DFT results

Task: estimate the PBEsol result for K₃LaF₆ (C2/m).
Answer: electron effective mass m* 0.60 mₑ

Q: What does HSE06+D3(BJ) give for a two-dimensional (2D) nanosheet of ScTe₃ (Cmcm) (1L)?
A: The calculated bandgap energy is 0.00 eV.

Task: estimate the TASK result for a (1 1 0)-oriented CsZnI₃ surface (C2/m) (8.2 Å slab).
Answer: electron affinity 1.51 eV

Task: estimate the PBEsol result for the Pt_Ru defect in LaRu₂Ga₂ (I4/mmm) (1 out of 10).
Answer: energy of substitution -1.84 eV

Task: estimate the r²SCAN result for the neutral Al_Ga defect (next to 1 Al and 1 Ga) in La₃Ga₃Al (P1̄) (28-atom supercell, referenced to the pure elements).
Answer: energy of formation 0.57 eV

Task: estimate the r2SCAN+D3(BJ)-ATM result for the Pt_Si defect (site 4 of 5) in 15R-silicon carbide (R3m) (1 out of 35).
Answer: net spin magnetic moment per cell 2 μ_B and largest atomic spin magnetic moment 0.436 μ_B

Task: estimate the PBEsol result for Sr₃CaPt₂Cu₂Al₈ (Cm).
Answer: volume per atom 20.8 Å^3/atom

Task: estimate the WC result for Pd6SnSb2 (P-62m).
Answer: DOS within ~0.2 eV of E_F 0.385 states/eV per atom

Task: estimate the OFR2 result for the (10-10) surface of Ca2Mg3Zn (P63/mmc) (15.9 Å film).
Answer: DOS within ~0.2 eV of E_F 0.669 states/eV per atom

Task: estimate the r²SCAN result for La₂TiN₂TeS (I4mm).
Answer: volume per atom 20.2 Å^3/atom

Q: What does r2SCAN-L give for the Bi_Ni defect in Cr3Si-type V₃Ni (1 out of 8)?
A: The DOS within ~0.4 eV of E_F is 1.312 states/eV per atom.

Q: What does PBEsol give for a (1 1 0)-oriented VAu₈ surface (I4/mmm) (6.2 Å slab) (remark: not the ground state)?
A: The calculated bandgap energy is 0.00 eV.